[r2SCAN+rVV10] Ta2NbBi [P4/nmm]: density = 13.07 g/cm3, decomposition energy ΔE_d (compound minus competing phases) = 5 meV per atom, energy of cohesion = 6.52 eV atom⁻¹, D(E_F) = 0.78 per eV per atom